First-principles data

Calculations on an In atom (bonded to 6 O; 2.57 Å from the defect) at an O vacancy (charge +2; the missing O was bonded to 4 In; nearest metals In at 2.1 Å, In at 2.3 Å, In at 2.6 Å, In at 2.7 Å and In at 3.3 Å) in In2O3 (amorphous) with r2SCAN meta-GGA (remark: not checked against measurements; a learned potential made the glass; without the cell's charged background, about 0.2 eV higher per unit of positive charge; with the core hole its sign may differ) yield an initial-state In 1s binding-energy shift (relative to its element's mean in the defect-free film) of 0.27 eV and an initial-state In 1s binding-energy shift (relative to the same atom without the defect) of 0.48 eV.
With r2SCAN meta-GGA, we obtain for an In atom (bonded to 5 O; 3.68 Å from the defect) at interstitial H (charge -1; as a hydroxyl; nearest metals Zn at 2.5 Å, Zn at 2.5 Å, In at 2.7 Å, Ga at 2.7 Å and Zn at 3.2 Å) in amorphous In-Ga-Zn oxide (In:Ga:Zn = 2:1:3) (remark: not checked against measurements; a learned potential made the glass; it may ionize in a larger cell; metals trap two of the electrons, and in HSE06 such forms are almost never as stable as charge +1; without the cell's charged background, about 0.2 eV higher per unit of positive charge; with the core hole its sign may differ) an initial-state In 1s binding-energy shift (relative to its element's mean in the defect-free film) of 0.62 eV and an initial-state In 1s binding-energy shift (relative to the same atom without the defect) of 0.06 eV.
With r2SCAN meta-GGA, we obtain for an In atom (bonded to 5 O; 2.86 Å from the defect) at interstitial H (charge -1; as a hydroxyl; nearest metals Ga at 2.5 Å, In at 2.7 Å, In at 2.9 Å, In at 2.9 Å and In at 2.9 Å) in In-Ga-Zn oxide (amorphous, 10:1:1 metal atomic ratio) (remark: not checked against measurements; a learned potential made the glass; metals trap two of the electrons, and in HSE06 such forms are almost never as stable as charge +1; without the cell's charged background, about 0.2 eV higher per unit of positive charge; with the core hole its sign may differ) an initial-state In 1s binding-energy shift (relative to its element's mean in the defect-free film) of -0.02 eV and an initial-state In 1s binding-energy shift (relative to the same atom without the defect) of 0.15 eV.
Calculations on an In atom (bonded to 5 O; 3.21 Å from the defect) at an O vacancy holding one H (charge -1; as H on metal; the missing O was bonded to 1 In, 2 Ga and 1 Zn; nearest metals Ga at 1.6 Å, Ga at 1.6 Å, Zn at 2.1 Å, In at 2.1 Å and In at 3.7 Å) in amorphous In-Ga-Zn oxide (In:Ga:Zn = 2:1:1) with r2SCAN meta-GGA (remark: not checked against measurements; a learned potential made the glass; it may ionize in a larger cell; metals trap two of the electrons, and in HSE06 such forms are almost never as stable as charge +1; without the cell's charged background, about 0.2 eV higher per unit of positive charge; with the core hole its sign may differ) yield an initial-state In 1s binding-energy shift (relative to its element's mean in the defect-free film) of 0.23 eV and an initial-state In 1s binding-energy shift (relative to the same atom without the defect) of -0.20 eV.
With r2SCAN meta-GGA, we obtain for an In atom (bonded to 6 O; 3.46 Å from the defect) at an O vacancy with one H 4.0 Å away (charge -1; as H on metal; the missing O was bonded to 2 In and 2 Zn; the metals nearest to the vacant site are Ga at 1.6 Å, In at 1.6 Å, Zn at 2.1 Å, Ga at 3.2 Å and Zn at 3.4 Å) in amorphous In-Ga-Zn oxide (In:Ga:Zn = 3:1:1) (remark: not checked against measurements; a learned potential made the glass; it may ionize in a larger cell; metals trap two of the electrons, and in HSE06 such forms are almost never as stable as charge +1; without the cell's charged background, about 0.2 eV higher per unit of positive charge; with the core hole its sign may differ) an initial-state In 1s binding-energy shift (relative to its element's mean in the defect-free film) of 0.12 eV and an initial-state In 1s binding-energy shift (relative to the same atom without the defect) of -0.09 eV.
With r2SCAN meta-GGA, we obtain for an In atom (bonded to 6 O; to 5 O without the defect; 3.39 Å from the defect) at interstitial H (charge -1; as H on metal; nearest metals Zn at 1.8 Å, In at 2.0 Å, In at 2.1 Å, Zn at 2.9 Å and Zn at 2.9 Å) in indium zinc oxide (amorphous, 1 In per 2 Zn) (remark: not checked against measurements; a learned potential made the glass; usually not the lowest form at this charge; includes a lasting rearrangement of the glass; without the cell's charged background, about 0.2 eV higher per unit of positive charge; with the core hole its sign may differ) an initial-state In 1s binding-energy shift (relative to its element's mean in the defect-free film) of -0.29 eV and an initial-state In 1s binding-energy shift (relative to the same atom without the defect) of -0.38 eV.
Calculations on an In atom (bonded to 5 O; 2.96 Å from the defect) at interstitial H (charge +1; as a hydroxyl; nearest metals Zn at 2.3 Å, Zn at 2.4 Å, Zn at 2.8 Å, Zn at 2.9 Å and In at 2.9 Å) in In-Ga-Zn oxide (amorphous, 1:3:6 metal atomic ratio) with r2SCAN meta-GGA (remark: not checked against measurements; a learned potential made the glass; without the cell's charged background, about 0.2 eV higher per unit of positive charge; with the core hole its sign may differ) yield an initial-state In 1s binding-energy shift (relative to its element's mean in the defect-free film) of 0.20 eV and an initial-state In 1s binding-energy shift (relative to the same atom without the defect) of 0.10 eV.
Calculations on an In atom (bonded to 6 O; 2.77 Å from the defect) at interstitial H (charge +1; as a hydroxyl; nearest metals Ga at 2.5 Å, In at 2.6 Å, In at 2.7 Å, In at 2.8 Å and In at 2.8 Å) in amorphous In-Ga-Zn oxide (In:Ga:Zn = 3:2:1) with r2SCAN meta-GGA (remark: not checked against measurements; a learned potential made the glass; without the cell's charged background, about 0.2 eV higher per unit of positive charge; with the core hole its sign may differ) yield an initial-state In 1s binding-energy shift (relative to its element's mean in the defect-free film) of -0.50 eV and an initial-state In 1s binding-energy shift (relative to the same atom without the defect) of 0.12 eV.
Calculations on an In atom (bonded to 5 O; to 6 O without the defect; 2.06 Å from the defect) at an O vacancy with one H 2.5 Å away (charge -1; as H on metal; the missing O was bonded to 2 In and 2 Zn; the metals nearest to the vacant site are In at 1.7 Å, Zn at 1.8 Å, In at 2.1 Å, Zn at 2.3 Å and Ga at 3.4 Å) in low-density non-crystalline InGaZnO4 (mass density 5.24 g/cm³) with r2SCAN meta-GGA (remark: not checked against measurements; a learned potential made the glass; it may ionize in a larger cell; metals trap two of the electrons, and in HSE06 such forms are almost never as stable as charge +1; without the cell's charged background, about 0.2 eV higher per unit of positive charge; with the core hole its sign may differ) yield an initial-state In 1s binding-energy shift (relative to its element's mean in the defect-free film) of -0.23 eV and an initial-state In 1s binding-energy shift (relative to the same atom without the defect) of 0.34 eV.
With r2SCAN meta-GGA, we obtain for an In atom (bonded to 6 O; 3.68 Å from the defect) at interstitial H (charge -1; as H on metal; nearest metals Ga at 1.9 Å, Ga at 2.0 Å, In at 2.0 Å, Zn at 2.6 Å and In at 3.3 Å) in amorphous In-Ga-Zn oxide (In:Ga:Zn = 2:3:1) (remark: not checked against measurements; a learned potential made the glass; usually not the lowest form at this charge; without the cell's charged background, about 0.2 eV higher per unit of positive charge; with the core hole its sign may differ) an initial-state In 1s binding-energy shift (relative to its element's mean in the defect-free film) of -0.02 eV and an initial-state In 1s binding-energy shift (relative to the same atom without the defect) of -0.03 eV.
With r2SCAN meta-GGA, we obtain for an In atom (bonded to 6 O; to 5 O without the defect; 3.51 Å from the defect) at interstitial H (charge -1; as H on metal; nearest metals Ga at 1.7 Å, In at 2.1 Å, Ga at 2.5 Å, Ga at 3.1 Å and Ga at 3.4 Å) in indium gallium oxide (amorphous, 1 In per 2 Ga) (remark: not checked against measurements; a learned potential made the glass; usually not the lowest form at this charge; without the cell's charged background, about 0.2 eV higher per unit of positive charge; with the core hole its sign may differ) an initial-state In 1s binding-energy shift (relative to its element's mean in the defect-free film) of 0.32 eV and an initial-state In 1s binding-energy shift (relative to the same atom without the defect) of 0.03 eV.
With r2SCAN meta-GGA, we obtain for an In atom (bonded to 6 O; 3.90 Å from the defect) at an O vacancy (charge 0; the missing O was bonded to 4 In; nearest metals In at 1.7 Å, In at 2.2 Å, In at 2.4 Å, In at 2.8 Å and In at 3.3 Å) in indium gallium oxide (amorphous, 3 In per 1 Ga) (remark: not checked against measurements; a learned potential made the glass; it may ionize in a larger cell; with the core hole its sign may differ) an initial-state In 1s binding-energy shift (relative to its element's mean in the defect-free film) of 0.25 eV and an initial-state In 1s binding-energy shift (relative to the same atom without the defect) of 0.01 eV.
With r2SCAN meta-GGA, we obtain for an In atom (bonded to 4 O; 3.32 Å from the defect) at interstitial H (charge +1; as a hydroxyl; nearest metals In at 2.6 Å, In at 2.8 Å, In at 2.9 Å, In at 2.9 Å and In at 3.1 Å) in indium zinc oxide (amorphous, 5 In per 1 Zn) (remark: not checked against measurements; a learned potential made the glass; without the cell's charged background, about 0.2 eV higher per unit of positive charge; with the core hole its sign may differ) an initial-state In 1s binding-energy shift (relative to its element's mean in the defect-free film) of 0.05 eV and an initial-state In 1s binding-energy shift (relative to the same atom without the defect) of 0.08 eV.
Calculations on an In atom (bonded to 6 O; 3.98 Å from the defect) at an O vacancy with one H 2.3 Å away (charge -1; as H on metal; the missing O was bonded to 1 In, 2 Ga and 1 Zn; the metals nearest to the vacant site are Ga at 1.6 Å, In at 1.7 Å, Ga at 2.5 Å, Zn at 2.6 Å and In at 3.7 Å) in In-Ga-Zn oxide (amorphous, 1:2:1 metal atomic ratio) with r2SCAN meta-GGA (remark: not checked against measurements; a learned potential made the glass; metals trap two of the electrons, and in HSE06 such forms are almost never as stable as charge +1; without the cell's charged background, about 0.2 eV higher per unit of positive charge; with the core hole its sign may differ) yield an initial-state In 1s binding-energy shift (relative to its element's mean in the defect-free film) of 0.09 eV and an initial-state In 1s binding-energy shift (relative to the same atom without the defect) of 0.15 eV.
With r2SCAN meta-GGA, we obtain for an In atom (bonded to 6 O; 2.90 Å from the defect) at an O vacancy with one H 2.4 Å away (charge -1; as H on metal; the missing O was bonded to 1 In and 2 Ga; the metals nearest to the vacant site are Ga at 1.3 Å, In at 1.9 Å, Ga at 2.2 Å, Ga at 3.6 Å and In at 3.6 Å) in indium gallium oxide (amorphous, 1 In per 1 Ga) (remark: not checked against measurements; a learned potential made the glass; metals trap two of the electrons, and in HSE06 such forms are almost never as stable as charge +1; without the cell's charged background, about 0.2 eV higher per unit of positive charge; with the core hole its sign may differ) an initial-state In 1s binding-energy shift (relative to its element's mean in the defect-free film) of -0.12 eV and an initial-state In 1s binding-energy shift (relative to the same atom without the defect) of -0.10 eV.
With r2SCAN meta-GGA, we obtain for an In atom (bonded to 6 O; 3.56 Å from the defect) at an O vacancy with one H 3.6 Å away (charge -1; as H on metal; the missing O was bonded to 2 In and 2 Zn; the metals nearest to the vacant site are In at 1.8 Å, In at 2.1 Å, Zn at 2.3 Å, Zn at 2.4 Å and In at 3.5 Å) in In-Ga-Zn oxide (amorphous, 1:1:4 metal atomic ratio) (remark: not checked against measurements; a learned potential made the glass; it may ionize in a larger cell; metals trap two of the electrons, and in HSE06 such forms are almost never as stable as charge +1; without the cell's charged background, about 0.2 eV higher per unit of positive charge; with the core hole its sign may differ) an initial-state In 1s binding-energy shift (relative to its element's mean in the defect-free film) of -0.28 eV and an initial-state In 1s binding-energy shift (relative to the same atom without the defect) of -0.34 eV.
With r2SCAN meta-GGA, we obtain for an In atom (bonded to 5 O; 3.63 Å from the defect) at interstitial H (charge -1; as H on metal; nearest metals In at 1.8 Å, Ga at 2.5 Å, Ga at 2.8 Å, Ga at 2.9 Å and Ga at 3.0 Å) in indium gallium oxide (amorphous, 2 In per 1 Ga) (remark: not checked against measurements; a learned potential made the glass; usually not the lowest form at this charge; includes a lasting rearrangement of the glass; without the cell's charged background, about 0.2 eV higher per unit of positive charge; with the core hole its sign may differ) an initial-state In 1s binding-energy shift (relative to its element's mean in the defect-free film) of 0.53 eV and an initial-state In 1s binding-energy shift (relative to the same atom without the defect) of 0.15 eV.
Calculations on an In atom (bonded to 5 O; 2.72 Å from the defect) at interstitial H (charge +1; as a hydroxyl; nearest metals Zn at 2.5 Å, Zn at 2.5 Å, Zn at 2.5 Å, In at 2.7 Å and In at 2.8 Å) in amorphous In-Zn oxide (In:Zn = 1:1) with r2SCAN meta-GGA (remark: not checked against measurements; a learned potential made the glass; includes a lasting rearrangement of the glass; without the cell's charged background, about 0.2 eV higher per unit of positive charge; with the core hole its sign may differ) yield an initial-state In 1s binding-energy shift (relative to its element's mean in the defect-free film) of 0.12 eV and an initial-state In 1s binding-energy shift (relative to the same atom without the defect) of 0.12 eV.
Calculations on an In atom (bonded to 5 O; 3.43 Å from the defect) at interstitial H (charge +1; as a hydroxyl; nearest metals Zn at 2.4 Å, Zn at 2.6 Å, In at 2.7 Å, In at 2.9 Å and In at 2.9 Å) in indium zinc oxide (amorphous, 2 In per 1 Zn) with r2SCAN meta-GGA (remark: not checked against measurements; a learned potential made the glass; without the cell's charged background, about 0.2 eV higher per unit of positive charge; with the core hole its sign may differ) yield an initial-state In 1s binding-energy shift (relative to its element's mean in the defect-free film) of 0.38 eV and an initial-state In 1s binding-energy shift (relative to the same atom without the defect) of 0.02 eV.